Computed values

With GGA-PBEsol, we obtain for Sn₇STe₆ in R3̄m a formation enthalpy of -0.3 eV per atom. With M06-SX, we obtain for Mg4S2SeTe in I-42m an electron effective mass of 0.27 m_0. With OFR2, we obtain for CoMn3Ni4 in P4/mmm (+2.4% uniaxial strain along [110]) (remark: not the ground state) a N(E) within ~0.2 eV of E_F of 1.124 states/eV per atom, a degree of spin polarisation around E_F of 20.68 % and a maximum site-projected spin moment of 2.016 μB. Calculations on KNa3Cu2As2 in Pm with r²SCAN (remark: doubtful) yield an orientationally averaged effective hole mass (harmonic average) of 1.063 m_0. With optB88-vdW, we obtain for TaNb₂Mo₂Rh in I4mm (at a pressure of 4 GPa) a N(E) within ~0.4 eV of E_F of 0.699 states/eV per atom. Calculations on FeCo₃Pd₂ in P2/m with PBEsol+SOC yield a magnetization M of 1.4 μ_B/atom. Calculations on Ti2C in P-3m1 with r²SCAN yield a mass per unit volume of 4.491 g/cc, a mean nearest-neighbour distance of 2.113 Å, a lattice parameter a of 3.059 Å, a unit-cell parameter c of 4.915 Å and a mean distance d_avg of the 3 nearest atoms from the Ti site of 2.113 Å. Calculations on YRhCoP₂ in I4̄m2 with LDA (remark: not the ground state) yield a magnetization M of 0.0 μ_B/atom. With GGA-PBEsol, we obtain for Ti₂V₃ in Fmmm a mean atomic volume of 14 Å^3/atom. With r²SCAN, we obtain for CsRbK2ZnAs2 in R3m an orientationally averaged effective hole mass (harmonic average) of 1.545 m_0. With r²SCAN+D3(BJ), we obtain for Ba₂SrSiO₅ in I4/mcm a highest zone-center phonon frequency of the computed cell of 909.5 cm-1. Calculations on Ba₂SrNAs in P4/mmm with HSE yield a mean atomic volume of 30 Å^3/atom.